Q: What does r2SCAN give for B₄MnNb₂SiV₅ in Imm2, no. 44 (spin-restricted)?
A: The volume per atom is 11.2 Å^3/atom.

Task: estimate the r²SCAN+U result for F₅PdV in P4₂/mnm, no. 136.
Answer: total magnetic moment per atom 0.00 μ_B/atom

Q: What does r²SCAN+rVV10 give for P₄Ru₃ in Pm, no. 6?
A: The volume per atom is 14.1 Å^3/atom.

Q: What does r2SCAN give for B₄Ti in Immm, no. 71?
A: The modulus of rigidity is 197 GPa and the modulus of elasticity is 459 GPa.